Calculated properties

InGa₄P₂Sb₃ (space group I4̄m2, #119); r2SCAN; G_VRH: 36.31 GPa; Hill-averaged Young's modulus: 90.97 GPa; elastic stiffness c11: 118.8 GPa; elastic stiffness c12: 21.81 GPa; elastic stiffness c13: 43.56 GPa
Ni₇Ag (space group Fm3̄m, #225); EAM (force field); G_VRH: 63.91 GPa; Hill-averaged Young's modulus: 166.9 GPa; elastic stiffness c11: 192.3 GPa; elastic stiffness c12: 119.2 GPa; elastic stiffness c44: 92.88 GPa; Poisson's ratio from the Hill-averaged bulk and shear moduli: 0.306
KNa₂Sb (space group R3m, #160); PBEsol; G_VRH: 8.23 GPa; Hill-averaged Young's modulus: 20.19 GPa; elastic stiffness c11: 39.77 GPa; elastic stiffness c12: 11.96 GPa; elastic stiffness c13: 2.37 GPa
BaPt₂Ni (space group R3̄m, #166); MACE-MPA-0 (machine-learned potential); G_VRH: 31.96 GPa; Hill-averaged Young's modulus: 83.89 GPa; elastic stiffness c11: 185.8 GPa; elastic stiffness c12: 72.72 GPa; elastic stiffness c13: 13.92 GPa; elastic stiffness c33: 127.7 GPa
vanadium phosphide (space group P6̄m2, #187); PET-OMAD-S (machine-learned potential); G_VRH: 127.1 GPa; Hill-averaged Young's modulus: 308.2 GPa; elastic stiffness c11: 261.5 GPa; elastic stiffness c12: 89.00 GPa; elastic stiffness c13: 139.3 GPa; elastic stiffness c33: 421.5 GPa
Ba₃OS₂ (space group P3̄m1, #164); SevenNet-0 (machine-learned potential); G_VRH: 20.76 GPa; Hill-averaged Young's modulus: 54.69 GPa; elastic stiffness c11: 72.49 GPa; elastic stiffness c12: 41.96 GPa; elastic stiffness c13: 36.58 GPa; elastic stiffness c33: 74.24 GPa
SrS3 (space group P-421m); PET-OMat-S (machine-learned potential); G_VRH: 20.18 GPa; Hill-averaged Young's modulus: 51.71 GPa; elastic stiffness c11: 64.09 GPa; elastic stiffness c12: 43.97 GPa; elastic stiffness c13: 18.46 GPa; elastic stiffness c33: 67.36 GPa
ordered Sn₀.₁Si₀.₄Ge₀.₅ (space group Imm2, #44); PET-MAD-S 1.6 (machine-learned potential); G_VRH: 42.91 GPa; Hill-averaged Young's modulus: 107.4 GPa; Poisson's ratio from the Hill-averaged bulk and shear moduli: 0.252; empirical Vickers hardness estimate: 6.479 GPa; aggregate compressional wave velocity VP: 5.452 km s⁻¹; polycrystalline shear wave velocity: 3.140 km s⁻¹
Hg₂AtBr₃ (space group Cm, #8); rVV10; G_VRH: 6.03 GPa; Hill-averaged Young's modulus: 15.76 GPa; highest zone-center phonon frequency of the computed cell: 198.2 1/cm; mixing energy relative to HgAt₂ and HgBr₂ in the Cmc21 structure: 2.173 meV per atom; Poisson's ratio from the Hill-averaged bulk and shear moduli: 0.307
Mg₃GeO (space group Pm3̄m, #221); PBEsol; G_VRH: 60.31 GPa; Hill-averaged Young's modulus: 144.8 GPa; elastic stiffness c11: 160.0 GPa; elastic stiffness c12: 40.72 GPa; elastic stiffness c44: 60.76 GPa; Poisson's ratio from the Hill-averaged bulk and shear moduli: 0.200
CsInI₂ (space group C2/c, #15); PET-OMat-S (machine-learned potential); G_VRH: 3.27 GPa; Hill-averaged Young's modulus: 8.36 GPa; Poisson's ratio from the Hill-averaged bulk and shear moduli: 0.278; aggregate compressional wave velocity VP: 1.672 km s⁻¹; polycrystalline shear wave velocity: 0.927 km s⁻¹; Debye temperature from elastic wave velocities: 81.00 K
Ba₂LuAsO₆ (space group Fm3̄m, #225); MACE-MPA-0 (machine-learned potential); G_VRH: 93.61 GPa; Hill-averaged Young's modulus: 229.4 GPa; elastic stiffness c11: 260.3 GPa; elastic stiffness c12: 78.43 GPa; elastic stiffness c44: 95.46 GPa; Poisson's ratio from the Hill-averaged bulk and shear moduli: 0.225